Computed values

BaSr3Sn2 (Pmc2_1) was studied in DFT (r2SCAN), where its average partial charge on barium by Bader partitioning equals 1.15 e, its average partial charge on strontium by Bader partitioning equals 1.28 e and its average partial charge on tin by Bader partitioning equals -2.49 e.
Tl2CuGeCl5 (Cmc2_1) was studied in r²SCAN+rVV10, where its average partial charge on thallium by Bader partitioning equals 0.75 e, its average partial charge on copper by Bader partitioning equals 0.62 e, its average partial charge on germanium by Bader partitioning equals 1.16 e and its average partial charge on chlorine by Bader partitioning equals -0.66 e.